DFT results

Calculations on the (10$\bar{1}$0) facet of ZrSiC$_{2}$ in P6$_{3}$mc (film 11.4 angstroms in thickness) with DFT-PBEsol yield an average nearest-neighbor distance ⟨d$_{NN}$⟩ of 1.935 Å, a film thickness (nucleus to nucleus) of 11.13 Å and a shortest interatomic distance of 1.793 Å.
Calculations on a 2D sheet of Nb$_{2}$SeS$_{3}$Br$_{4}$ in Cm (3-layer) with PBE+D3(BJ) yield a CBM effective mass of 1.10 m_0.
Calculations on RhAsI in P3m1 with PBE+D3(BJ) yield an electronic DOS in a window of about ±0.2 eV centered on the Fermi energy of 0.476 states/eV per atom and an average v$_{F}$ of 5.157 10⁵ m/s.
Calculations on LaLuZr2O7 in Imma with DFT-PBEsol (remark: doubtful: the cell and its end members may not have kept one structure) yield a mixing enthalpy with respect to Fd$\bar{3}$m La$_{2}$Zr$_{2}$O$_{7}$ and Fd$\bar{3}$m Lu$_{2}$Zr$_{2}$O$_{7}$ of 5.638 meV atom⁻¹.
With MACE-MPA-0 (machine-learned potential), we obtain for a neutral Mg interstitial in wurtzite MgO in P63mc (36-atom cell, O-rich) a defect formation enthalpy ΔH$_{f}$ of 8.67 eV.
Calculations on the (010) surface of ZrRuP in Pnma (3.9 Å film) with DFT-PBEsol yield an average nearest-neighbor distance ⟨d$_{NN}$⟩ of 2.418 Å, a film thickness (nucleus to nucleus) of 2.385 Å and a shortest interatomic distance of 2.347 Å.
Calculations on the Hg$_{\mathrm{Ga}}$ defect in Cu$_{2}$InGaO$_{4}$ in P$\bar{3}$m1 (sublattice concentration 1/4) with MACE-MPA-0 (machine-learned potential) yield a substitutional energy of 3.95 eV.
Calculations on the (0001) facet of hcp copper (film 12.6 angstroms in thickness) with DFT (r2SCAN) (remark: doubtful: it includes the strain energy of another functional's geometry) yield a surface energy γ of 1.52 J m⁻². In the lab, Cu (fcc, Fm-3m) shows a mean surface energy of 1.7 J/m².
Calculations on the Co$_{\mathrm{Ni}}$ defect in MoNiP in P$\bar{6}$2m (sublattice concentration 1/9) with DFT-PBEsol yield an electronic DOS in a window of about ±0.4 eV centered on the Fermi energy of 0.642 states/eV per atom.
Calculations on B substituting for C (site 2 of 2) in 4H-SiC in P63mc (1 in 16) with DFT-PBEsol yield a lattice parameter a of 3.087 Å, a c-axis lattice parameter of 10.17 Å, a mean distance between the dopant and its 4 nearest neighbours of 1.946 Å and a change in cell volume per atom of 1.356 %.
With DFT (LDA), we obtain for the (001) surface of karrooite (MgTi2O5) in Cmcm (10.1 Å film) an EA of 4.50 eV.
With DFT (r2SCAN), we obtain for the V$_{\mathrm{Ni}}$[0] defect (site 2 of 2) in CoNi$_{3}$Si$_{8}$ in Cmmm (relative to the pure elements, supercell of 24 atoms) (remark: doubtful: it includes the strain energy of another functional's geometry) a defect formation enthalpy ΔH$_{f}$ of 2.82 eV.
With DFT-PBEsol, we obtain for the (001) facet of LiScTe$_{4}$ in P2$_{1}$/c (film 7.0 angstroms in thickness) an average nearest-neighbor distance ⟨d$_{NN}$⟩ of 2.809 Å, a film thickness (nucleus to nucleus) of 4.434 Å and a shortest interatomic distance of 2.728 Å.
Calculations on InGaN2 in P-4m2 with PBE+D3 yield a mixing enthalpy with respect to F$\bar{4}$3m InN and F$\bar{4}$3m GaN of 51.10 meV atom⁻¹.
With PET-OMAD-S (machine-learned potential), we obtain for SnSi$_{3}$C$_{4}$ in R3m a bulk modulus K of 185 GPa.
With DFT (LDA), we obtain for the Cr$_{\mathrm{W}}$ defect in TaWTe$_{4}$ in P$\bar{6}$m2 (sublattice concentration 1/4) (remark: doubtful: it includes the strain energy of another functional's geometry) a substitutional energy of 0.14 eV.
Calculations on the (100) facet of alpha-diplatinum silicide (film 9.8 angstroms in thickness) with DFT-PBEsol yield a surface energy γ of 1.83 J m⁻².
Calculations on a neutral Al-on-Ta antisite in HfTaAlC in P-3m1 (32-atom cell, from the pure elements) with DFT (LDA) (remark: doubtful: it includes the strain energy of another functional's geometry) yield a defect formation enthalpy ΔH$_{f}$ of 1.94 eV.
With LAK, we obtain for a neutral Si vacancy (site 2 of 2) in Na2Si2Se5 in Cmcm (36-atom cell, from the pure elements) (remark: doubtful: it includes the strain energy of another functional's geometry) a defect formation enthalpy ΔH$_{f}$ of 4.05 eV.
With SevenNet-l3i5 (machine-learned potential), we obtain for In substituting for Zn in Zn3Al2S6 in R3 (1 in 9) a substitutional energy of 0.88 eV.
With DFT-PBE, we obtain for WMoSi$_{4}$ in Cmmm a formation energy of -0.42 eV per atom.
Calculations on a neutral Ga vacancy (next to 3 As and 1 P) in CuPt-ordered Ga2PAs in R3m (28-atom cell) with PW91 (remark: doubtful: the moment doesn't fit the electron count, so bands are partly filled on this k-mesh) yield a total magnetization of the cell of 0.692 μ_B and a maximum site-projected spin moment of 0.266 μ_B.
Calculations on the V$_{\mathrm{N}}$[0] defect in rock-salt indium nitride in Fm$\bar{3}$m (32-atom host supercell, In-rich regime) with PBE+D4 (remark: doubtful: it includes the strain energy of another functional's geometry) yield a defect formation enthalpy ΔH$_{f}$ of 1.59 eV.
Calculations on W$_{3}$S$_{4}$Se$_{2}$ in P3m1 with PBE+D3(BJ) yield a lattice parameter a of 3.197 Å and a c-axis lattice parameter of 18.46 Å.
Calculations on the C$_{\mathrm{i}}$[0] defect in h-TiAl$_{2}$ (36-atom host supercell, Ti-rich regime) with DFT (LDA) (remark: doubtful: it includes the strain energy of another functional's geometry) yield a defect formation enthalpy ΔH$_{f}$ of 0.06 eV.
Calculations on the (001) surface of Mn2CoO3 in Immm (8.9 Å film) with DFT-PBE yield an electronic DOS in a window of about ±0.2 eV centered on the Fermi energy of 0.756 states/eV per atom, a spin polarisation of the electronic states near the Fermi level of -10.06 % and a maximum site-projected spin moment of 4.465 μ_B.
With DFT-PBEsol, we obtain for the (001) surface of Hf2ZrMoPb2 in Immm (15.1 Å film) an electronic DOS in a window of about ±0.2 eV centered on the Fermi energy of 0.553 states/eV per atom.
With DFT (r2SCAN), we obtain for the N$_{\mathrm{O}}$ defect (6-fold site) in strontium gallium tantalate (Sr$_{2}$GaTaO$_{6}$) in I4/m (sublattice concentration 1/24) (remark: doubtful) a total magnetization of the cell of 1 μ_B.
With DFT (r2SCAN), we obtain for Zn3MoN4 in Pmn21 (remark: doubtful) a CBM effective mass of 1.54 m_0.
With PBE+D3(BJ), we obtain for CrAlO$_{2}$Cl$_{2}$ in Pmm2 a maximum site-projected spin moment of 2.700 μ_B.
Calculations on a sheet of 1T-TiSe2 in P-3m1 (2 layers) with DFT-PBEsol yield an electronic DOS in a window of about ±0.2 eV centered on the Fermi energy of 0.289 states/eV per atom.
Calculations on Ni$_{3}$Cu$_{3}$Sb$_{2}$ in P$\bar{4}$m2 with r2SCAN+SOC yield an electronic DOS in a window of about ±0.4 eV centered on the Fermi energy of 0.484 states/eV per atom.